| Crystal | System | Method | Remark | Result |
|---|---|---|---|---|
| aqueous Si-O scission with the H3PO4/H3O⁺ pair as the etchant (Si(OSiH3)3-OH cluster for SiO2) | 3 further explicit waters, etchant at 1 mol/L, its parts already together, associative path | r2SCAN-D4/SMD//B3LYP-D4 | this method missed its lab check | Gibbs free energy of the reactant complex relative to the separated reactants at 25 °C 18.2 kJ/mol; Gibbs energy of activation for TS1 measured from the separated reactants (Si-O formation and H transfer, 25 °C) 57.9 kJ/mol; G_rel of the intermediate (adduct, 25 °C, separated reactants as reference) 57.4 kJ/mol; ΔG of the product complex vs. separated reactants (25 °C) 7.0 kJ/mol |
| breaking of the Si-C bond in a cluster model of SiC or SiCO, Si(OH)3-CH2SiH3, by H2O in the aqueous phase | no further explicit waters, etchant at 1 mol/L, direct path with no adduct | LC-ωPBE-D3(BJ)/SMD//B3LYP-D4 | this method missed its lab check | Gibbs free energy of the reactant complex relative to the separated reactants at 25 °C 9.8 kJ/mol; Gibbs energy of the transition state relative to the separated reactants (Si-O forms, Si-C breaks and H transfer, 25 °C) 205.7 kJ/mol; ΔG of the product complex vs. separated reactants (25 °C) -61.7 kJ/mol |
| cleavage of the Ge–Ge bond in the Ge cluster model GeH2F-GeH3 by aqueous HF2⁻ | 3 further explicit waters, etchant at 1 mol/L, associative path | r2SCAN-D4/SMD//B3LYP-D4 | this method missed its lab check | Gibbs free energy of the reactant complex relative to the separated reactants at 25 °C 27.6 kJ/mol; free energy of intermediate 1 (adduct) at 25 °C with respect to the separated reactants 24.2 kJ/mol; Gibbs energy of the second transition state relative to the separated reactants (Ge-F forms, Ge-Ge breaks and H transfer, 25 °C) 124.4 kJ/mol; Gibbs free energy of the second intermediate (bond cleaved, new group on the central atom) relative to the separated reactants at 25 °C 107.8 kJ/mol; Gibbs energy ΔG of transition state 3 (hydrogen transfer step) with respect to infinitely separated reactants at 25 °C 108.0 kJ/mol; ΔG of the product complex vs. separated reactants (25 °C) -1.0 kJ/mol |
| Ge-H scission by OH⁻ (aq., GeH2(SiH3)-H cluster for SiGe) | 3 further explicit waters, etchant at 1 mol/L, direct path with no adduct | ωB97M-V/C-PCM//B3LYP-D4 | this method missed its lab check | Gibbs free energy of the reactant complex relative to the separated reactants at 25 °C 38.3 kJ/mol; Gibbs free energy of the intermediate (bond cleaved, new group on the central atom) relative to the separated reactants at 25 °C 118.0 kJ/mol; ΔG of TS2 vs. separated reactants (H transfer, 25 °C) 116.1 kJ/mol; ΔG of the product complex vs. separated reactants (25 °C) 20.6 kJ/mol |
| H2SO4-induced splitting of the Si–N bond in a water-solvated silicon nitride cluster (Si(NH2)3-NH2) | 3 further explicit waters, etchant at 1 mol/L, its parts already together, associative path | ωB97M-V/SMD//B3LYP-D4 | this method missed its lab check | Gibbs free energy of the reactant complex relative to the separated reactants at 25 °C -46.7 kJ/mol; G(TS1) − G(separated reactants) for Si–O formation at 25 °C -35.8 kJ/mol; G_rel of the intermediate (adduct, 25 °C, separated reactants as reference) -105.0 kJ/mol; Gibbs energy of the Si–N cleavage transition state (TS2) at 25 °C measured from the reactants at infinite separation -62.5 kJ/mol; ΔG of the product complex vs. separated reactants (25 °C) -146.9 kJ/mol |
| OH⁻-induced rupture of the Ge–Ge bond in the model germanium cluster Ge(GeH3)(OH)2-GeH3 in water with N(CH3)4⁺ present | 3 further explicit waters, etchant at 1 mol/L, its parts already together, associative path | LC-ωPBE-D3(BJ)/SMD//B3LYP-D4 | this method missed its lab check | Gibbs free energy of the reactant complex relative to the separated reactants at 25 °C 0.6 kJ/mol; G(TS1) − G(separated reactants) for Ge–O formation at 25 °C 34.5 kJ/mol; free energy of intermediate 1 (adduct) at 25 °C with respect to the separated reactants 21.0 kJ/mol; G_rel of the second TS (Ge–Ge bond rupture, 25 °C, zero at the isolated reactants) 67.3 kJ/mol; Gibbs free energy of the second intermediate (bond cleaved, new group on the central atom) relative to the separated reactants at 25 °C 51.9 kJ/mol; Gibbs energy ΔG of transition state 3 (hydrogen transfer step) with respect to infinitely separated reactants at 25 °C 71.6 kJ/mol |
| aqueous cleavage of the Hf-O bond of Hf(OH)3-OY(OH)2(H2O) (a cluster model of doped or mixed HfO2) by OH⁻ | 3 further explicit waters, etchant at 1 mol/L, hydrolysis | LC-ωPBE-D3(BJ)/SMD//B3LYP-D4 | this method missed its lab check; includes the metal's uptake of water; the metal may hold too few waters; forms with a further bridge, which can be much lower, were left out | Gibbs free energy of the reactant complex relative to the separated reactants at 25 °C -116.9 kJ/mol; Gibbs free energy of activation for Hf–O bond cleavage at 25 °C relative to the separated reactants -54.0 kJ/mol; ΔG of the product complex vs. separated reactants (25 °C) -64.9 kJ/mol |
| Ge-H oxidation of the Ge model cluster GeH(GeH3)2-H by HO2⁻(aq) | 3 further explicit waters, etchant at 1 mol/L, one-step oxidation | DLPNO-CCSD(T)/CBS//B3LYP-D4 plus ωB97M-V/SMD solvation | this method missed its lab check | Gibbs free energy of the reactant complex relative to the separated reactants at 25 °C 19.8 kJ/mol; relative free energy of the TS (Ge-H and O-O cleavage with Ge-O and H-O formation, separated reactants = 0, 25 °C) 107.2 kJ/mol; ΔG of the product complex vs. separated reactants (25 °C) -343.8 kJ/mol |
| aqueous cleavage of the Si-O bond of Si(OH)-O at a corner of the cage Si4O6, whose other corners bear H (a cluster model of SiO2) by water | 3 further explicit waters, in pure water, associative path | ωB97M-V/SMD//B3LYP-D4 | this method missed its lab check | Gibbs free energy of the reactant complex relative to the separated reactants at 25 °C 14.5 kJ/mol; G(TS1) − G(separated reactants) for Si–O formation at 25 °C 36.0 kJ/mol; free energy of intermediate 1 (adduct) at 25 °C with respect to the separated reactants 26.8 kJ/mol; free energy of intermediate 2 (an adduct) with respect to the isolated reactants at 25 °C 47.2 kJ/mol; G(TS3, Si-O breaking + H transfer) − G(separated reactants) at 25 °C 62.5 kJ/mol; ΔG of the product complex vs. separated reactants (25 °C) -57.2 kJ/mol |
| oxidation of SiH(GeH3)F–GeH3 (SiGe model cluster) at the Si–Ge bond by CH3COOOH(aq) | 3 further explicit waters, etchant at 1 mol/L, multistep oxidation | PBE0-D3(BJ)/SMD//B3LYP-D4 | this method missed its lab check | Gibbs free energy of the reactant complex relative to the separated reactants at 25 °C 27.3 kJ/mol; G_rel of the intermediate (adduct, 25 °C, separated reactants as reference) 38.0 kJ/mol; Gibbs energy of the second transition state relative to the separated reactants (Ge-O forms, Si-Ge breaks, O-O breaks and 2 H transfers, 25 °C) 63.4 kJ/mol; ΔG of the product complex vs. separated reactants (25 °C) -420.1 kJ/mol |
| aqueous cleavage of the Si-N bond of Si(NH2)3-NH2 (a cluster model of silicon nitride) by water (helped by acetic acid) | 3 further explicit waters, etchant at 1 mol/L, associative path | LC-ωPBE-D3(BJ)/SMD//B3LYP-D4 | this method missed its lab check | Gibbs free energy of the reactant complex relative to the separated reactants at 25 °C -6.6 kJ/mol; G(TS1) − G(separated reactants) for Si–O formation at 25 °C 17.7 kJ/mol; free energy of intermediate 1 (adduct) at 25 °C with respect to the separated reactants -13.9 kJ/mol; free energy of intermediate 2 (an adduct) with respect to the isolated reactants at 25 °C -18.7 kJ/mol; ΔG(INT3, adduct) vs. separated reactants at 25 °C -26.4 kJ/mol; Gibbs energy ΔG of transition state 3 (hydrogen transfer step) with respect to infinitely separated reactants at 25 °C -13.5 kJ/mol |
| Si–O bond cleavage in Si(OH)3-OZr(OH)3 (zirconium silicate cluster model) by HF in aqueous solution | 3 further explicit waters, etchant at 1 mol/L, associative path | LC-ωPBE-D3(BJ)/SMD//B3LYP-D4 | this method missed its lab check; includes the metal's uptake of water; the metal may hold too few waters; forms with a further bridge, which can be much lower, were left out | Gibbs free energy of the reactant complex relative to the separated reactants at 25 °C -50.4 kJ/mol; Gibbs energy of activation for TS1 measured from the separated reactants (Si-F formation and H transfer, 25 °C) 16.9 kJ/mol; G_rel of the intermediate (adduct, 25 °C, separated reactants as reference) -26.1 kJ/mol; Gibbs energy of the Si–O cleavage transition state (TS2) at 25 °C measured from the reactants at infinite separation -2.2 kJ/mol; ΔG of the product complex vs. separated reactants (25 °C) -22.2 kJ/mol |